Computed values

Hf5Cd4Al intermetallic in P4/mmm, +1% biaxial strain parallel to (001) by DFT (PBEsol) (remark: doubtful) → strain energy per atom 1.298 meV per atom
magnesium telluride MgTe in F-43m, uniaxial strain ∥ [111]: -4.5% by DFT (PBEsol) → 50th-percentile optical transition energy 4.872 eV, strain energy per atom 8.983 meV per atom, axial stress under uniaxial loading (tensile positive) -1.789 GPa